Simulation summary

Crystal & Symmetry & Theory & Result \\
\hline
ScZrIrCu & F$\bar{4}$3m & r2SCAN & mean Bader basin volume (Sc) 10.3 Å³; mean Bader basin volume (Zr) 13.8 Å³; mean Bader basin volume (Ir) 27.6 Å³; mean Bader basin volume (Cu) 17.1 Å³ \\
Li$_{2}$PbBiCl$_{8}$ & P2/m & r²SCAN+rVV10 & volume 25.1 Å³/atom \\
Ca$_{2}$InIrO$_{6}$ & P2$_{1}$/c & HSE06 & sizes of the largest moments within atomic spheres (Ir) 0.91 μB; sizes of the largest moments within atomic spheres (O) 0.18 μB \\
Cs$_{3}$AmF$_{7}$ & Cm & r2SCAN & magnetisation 0.23 T \\
Ba$_{2}$Mg$_{5}$In$_{3}$ & Ibam & r2SCAN & plasma frequency 2.73 eV; rms Fermi velocity 3.83 ×10⁵ m/s; resistivity times mean free path 28.0 ×10⁻¹⁶ Ω m²; lowest plasma frequency 2.25 eV; highest plasma frequency 2.94 eV; resistivity times mean free path along best axis 24.3 ×10⁻¹⁶ Ω m² \\
LaInBr & R$\bar{3}$m & r²SCAN+rVV10 & calculated least direct gap 0.88 eV \\
Nb3Mo(PO4)6 & R3 & HSE06 & calculated least direct gap 1.70 eV \\
SrLaPdAu & Amm2 & r2SCAN & permittivity at 633 nm (ε1) 0.37; permittivity at 633 nm (ε2) 12 \\
C4H14N2O7S2Zn & P-1 & r²SCAN+rVV10 & bulk over shear modulus 1.98; longitudinal sound speed 4.35 km/s; transverse sound speed 2.39 km/s; mean sound speed 2.66 km/s; Debye temperature 387 K; minimum lattice thermal conductivity 1.2 W/(m K) \\
Al$_{5}$As$_{3}$Se$_{3}$ & Pmm2 & r²SCAN shifted to the HSE06 gap & refractive index at long wavelengths 2.57; electronic permittivity 6.61; refractive index at 589 nm 2.74; birefringence at long wavelengths 0.021; birefringence at 589 nm 0.020; onset of direct absorption at 1 per μm 3.13 eV \\
ZnBeSe2 & P-4m2 & r2SCAN & electron mass (in the ab plane) 0.20 m_e; electron mass (along c) 0.59 m_e \\
Ba4Pt2Cl & R-3m & r²SCAN+rVV10 & plasma frequency 2.37 eV; rms Fermi velocity 4.25 ×10⁵ m/s; resistivity times mean free path 38.2 ×10⁻¹⁶ Ω m²; lowest plasma frequency 1.05 eV; highest plasma frequency 2.80 eV; resistivity times mean free path along best axis 27.9 ×10⁻¹⁶ Ω m² \\
C$_{19}$H$_{14}$N$_{2}$O$_{3}$ & P$\bar{1}$ & r²SCAN+rVV10 & energy above hull 209 meV/atom; cohesive energy 5.33 eV/atom; density 1.51 g/cm³ \\
Mg$_{2}$Sc$_{3}$TiS$_{8}$ & R$\bar{3}$m & r2SCAN & bulk modulus 77 GPa \\
Pt(NH$_{3}$)$_{4}$Cl$_{2}$ & I4/mmm & r²SCAN+rVV10 & electron density of states mass 0.60 m_e; effective density of conduction states at 300 K 1.2e+19 per cm³; distance to the next conduction band 0.18 eV; hole mass 4.7 m_e; hole density of states mass 12 m_e; effective density of valence states at 300 K 9.8e+20 per cm³ \\
ThH2Br2 & R-3m & r²SCAN+rVV10 shifted to the HSE06 gap & refractive index at long wavelengths 2.19; electronic permittivity 4.81; refractive index at 589 nm 2.28; birefringence at long wavelengths 0.080; birefringence at 589 nm 0.092; Abbe number 20 \\
Rh3B2 & R-3c & r2SCAN & interband ε2 (3 eV) 7.0; interband ε2 (5 eV) 10 \\
In(HF$_{2}$)F$_{2}$ & C2/c & r²SCAN+rVV10 & electron mass within layers 0.53 m_e; electron density of states mass 0.55 m_e; effective density of conduction states at 300 K 1e+19 per cm³; distance to the next conduction band 2.95 eV; hole mass 3.6 m_e; hole mass within layers 2.4 m_e \\
Co$_{2}$Pt$_{3}$Cu & P4/mmm & r2SCAN & states at Fermi level with spin-orbit coupling 0.68 per eV per atom; cohesive energy with spin-orbit coupling 4.91 eV/atom \\
Cs$_{2}$Rb$_{3}$CuSb$_{2}$ & R$\bar{3}$m & r²SCAN + SOC & valence spin splitting 0.00 meV; valence spin splitting coefficient α 0.00 eV Å; conduction spin splitting 0.00 meV; conduction spin splitting coefficient α 0.00 eV Å \\
BaAg$_{2}$Ta$_{2}$O$_{7}$ & I4/mmm & r2SCAN & electron mass (in the ab plane) 0.79 m_e; electron mass (along c) 0.43 m_e \\
Y$_{2}$AgSn & Amm2 & r2SCAN & mean Bader charge (Y) 1.65 e; mean Bader charge (Ag) -1.58 e; mean Bader charge (Sn) -1.71 e \\
KNaO & P4/nmm & r2SCAN & gap slope with pressure 138 meV/GPa; calculated gap slope with log volume -5.85 eV; calculated least direct gap slope with log volume -6.16 eV; hydrostatic bulk modulus 42.4 GPa \\
ScZrIrAg & F$\bar{4}$3m & r2SCAN & reflectance (450 nm) 31 %; reflectance (550 nm) 43 %; reflectance (633 nm) 44 %; reflectance (650 nm) 46 % \\
C$_{5}$H$_{6}$Br$_{2}$N$_{2}$ & Cmce & r²SCAN+rVV10 shifted to the HSE06 gap & refractive index at long wavelengths 1.82; electronic permittivity 3.32; refractive index at 589 nm 1.88; birefringence at long wavelengths 0.434; birefringence at 589 nm 0.501; Abbe number 18 \\
SrLaMnNbO$_{6}$ & Pc & r²SCAN+U & distance to the next valence band of its spin 0.00 eV \\
Sc3Co2Al & P4/mmm & r2SCAN & largest spin moment within a sphere 1.33 μB \\
MnH2C6O4S & C2/c & r²SCAN+rVV10 & hole density of states mass 13 m_e; effective density of valence states at 300 K 1.2e+21 per cm³; distance to the next valence band of its spin 0.00 eV \\
Sc$_{2}$CuSe & Cmcm & r2SCAN & interband ε2 (3 eV) 6.6; interband ε2 (5 eV) 6.7 \\
Rb2MnCrS4 & Fddd & r²SCAN+rVV10 & electron mass (along a) 48 m_e \\
Hf$_{3}$NbZn$_{8}$ & R3m & r2SCAN & plasma frequency 2.37 eV; rms Fermi velocity 2.60 ×10⁵ m/s; resistivity times mean free path 25.8 ×10⁻¹⁶ Ω m²; lowest plasma frequency 2.07 eV; highest plasma frequency 2.50 eV; resistivity times mean free path along best axis 22.8 ×10⁻¹⁶ Ω m² \\
Ni$_{3}$Bi$_{2}$S$_{2}$ & R$\bar{3}$m & r2SCAN & plasma frequency 4.78 eV; rms Fermi velocity 6.17 ×10⁵ m/s; resistivity times mean free path 14.0 ×10⁻¹⁶ Ω m²; lowest plasma frequency 4.69 eV; highest plasma frequency 4.96 eV; resistivity times mean free path along best axis 13.0 ×10⁻¹⁶ Ω m² \\